Formula & Case & Method & Remark & Transition-state energy relative to the isolated neutral dangling bond and gas-phase H$_2$S [eV] \\
\hline
gallium dangling bond back-bonded to three nitrogen atoms near the interface of SiO$_2$ on polar GaN faces & 0.7 Å into the GaN from interface 1, the Ga face, (0001), of GaN against SiO2, total charge 0, reaction: Ga• + H2S → Ga-SH + H & LC-ωPBE & one path at one site in one model; the dangling bond's spin starts on another atom; a route with other bond changes is lower; the released atom ends up bonded, not free; not checked against measurements & 2.04 \\